Computed values

A hydroxyl's O at interstitial H (charge +1) in amorphous In-Ga-Zn oxide (In:Ga:Zn = 5:1:3) was studied in LAK with a full core hole on r²SCAN geometries (remark: such values missed their lab check; a learned potential made the glass; some sites aren't minima in HSE06; some sites include a lasting rearrangement of the glass), where its centroid of the O K-edge X-ray absorption spectrum between 528 and 548 eV, broadened by 1 eV, aligned to the experimental peak of ZnO and averaged over 25 sites equals 539.34 eV, its O K-edge absorption centroid (528–548 eV, 1 eV broadening, calibrated to the measured ZnO peak, minimum over 25 sites) equals 538.80 eV, its normalized first moment of the O K-edge XAS over 528–548 eV (1 eV broadening, energy axis aligned to the experimental ZnO peak, highest of 25 sites) equals 539.75 eV, its 1σ spread of the O K-edge absorption centroid over 25 sites equals 0.23 eV, its center of gravity of the O K-edge absorption between 528 and 548 eV, averaged over the 8 sites with 2 In and 1 Zn nearest neighbors (1 eV broadening, calibrated against the experimental ZnO peak) equals 539.20 eV and its O K-edge NEXAFS centroid position (528 to 548 eV, broadened by 1 eV, energy axis calibrated on the experimental ZnO peak, mean of the 7 absorbing sites with a first coordination shell of 3 In) equals 539.44 eV.

Within r²SCAN with a full core hole, a random O atom in amorphous 4:2:3 indium-gallium-zinc oxide (no defects) (remark: such values missed their lab check; a learned potential made the glass) is found to have a center of gravity of the O K-edge absorption between 528 and 548 eV, averaged over the 3 sites with 2 In and 2 Zn nearest neighbors (1 eV broadening, calibrated against the experimental ZnO peak) of 538.56 eV, a center of gravity of the O K-edge absorption between 528 and 548 eV, averaged over the 5 sites with 3 In and 1 Zn nearest neighbors (1 eV broadening, calibrated against the experimental ZnO peak) of 538.41 eV, a center of gravity of the O K-edge absorption between 528 and 548 eV, averaged over the 7 sites with 1 In and 2 Ga nearest neighbors (1 eV broadening, calibrated against the experimental ZnO peak) of 538.62 eV and an O K-edge XAS centroid (528–548 eV, 1 eV broadening, calibrated to the measured ZnO peak, averaged over the 9 O sites bonded to 1 In, 1 Ga and 1 Zn) of 538.51 eV.

Within r²SCAN with half a core hole, a random O atom in amorphous 2:1:1 indium-gallium-zinc oxide (no defects) (remark: such values missed their lab check; a learned potential made the glass) is found to have an O K-edge XAS centroid (528–548 eV, 1 eV broadening, calibrated to the measured ZnO peak, averaged over the 4 O sites bonded to 1 In, 2 Ga and 1 Zn) of 539.01 eV and an O K-edge XAS centroid (528–548 eV, 1 eV broadening, calibrated to the measured ZnO peak, averaged over the 5 O sites bonded to 1 In, 1 Ga and 1 Zn) of 538.71 eV.